Calculated properties

- monoclinic Zn7Mn2O9 in Cm, monoclinic: r2SCAN+U mass per unit volume 5.40 g cm⁻³, decomposition energy ΔE_d (compound minus competing phases) 14 meV per atom
- NaMo3Te3 in P63/m: DFT-r2SCAN mass per unit volume 6.55 g cm⁻³, decomposition energy ΔE_d (compound minus competing phases) -59 meV per atom, energy of cohesion 4.04 eV/atom
- monoclinic BeHBO3 in P2_1, monoclinic: DFT-r2SCAN mass per unit volume 2.72 g cm⁻³, decomposition energy ΔE_d (compound minus competing phases) 5 meV per atom, energy of cohesion 5.80 eV/atom
- Fe4B6O13 in I-42m: r2SCAN+U mass per unit volume 3.85 g cm⁻³, decomposition energy ΔE_d (compound minus competing phases) -18 meV per atom